copper mercury gallium telluride (CuHg₂GaTe₄) (I4̄2m) / HSE06+D3 / formation energy per atom: -0.26 eV per atom
lithium tantalum niobium oxide (Li₈TaNb₇O₂₄) (R3) / HSE / formation energy per atom: -2.68 eV per atom
copper mercury sulfide (Cu₂Hg₃S₄) (P2₁/c) / r²SCAN / formation energy per atom: -0.18 eV per atom
MnAs2O6 (P-31m) / r²SCAN+rVV10 / formation energy per atom: -1.59 eV per atom
PbO (lead monoxide) (P4/nmm) / HSE / formation energy per atom: -1.05 eV per atom [expt.: formation enthalpy = -219 kJ/mol, or -1.13 eV/atom (litharge, 298 K)]
yttrium scandium indium telluride (Y₇ScIn₈Te₁₆) (R3̄m) / HSEsol / formation energy per atom: -1.11 eV per atom
thallium magnesium tin selenide (Tl₂MgSnSe₄) (I4̄2m) / r²SCAN+rVV10 / formation energy per atom: -0.73 eV per atom
Ga₅GeSb₃Te (P1) / r²SCAN+rVV10 / formation energy per atom: -0.21 eV per atom
CdGe2O5 (P-1) / HSE / formation energy per atom: -1.57 eV per atom
Fe4Ti2O9 (P-3) / r²SCAN / formation energy per atom: -2.25 eV per atom
CuPd(CN)₄ (Cmcm) / r²SCAN+rVV10 / formation energy per atom: 0.41 eV per atom
AgBiTe₂ (silver bismuth telluride) (R3̄m) / r²SCAN / formation energy per atom: -0.18 eV per atom